First-principles data

When HfCl4 adsorbed on a full inhibitor layer of trimethoxy(phenyl)silane (bound by SiPh(OMe)3 + H* → SiC8H11O2* + CH4O; 2.1 per nm²), less one molecule per cell, on a-SiO2 (4.1 OH/nm²) (1.45 nm² cell, gas at 10 Pa) is calculated with transition-state theory on HSE06-D3(BJ)//r2SCAN+rVV10 (remark: not checked against measurements; one patch of a glass that a learned potential made; the reference layer relaxed to a lower form; the slab has a lower form; with estimated vibrations), the log₁₀ of the equilibrium fractional surface coverage of the undissociated molecule at 250 °C, reactions excluded is -0.1.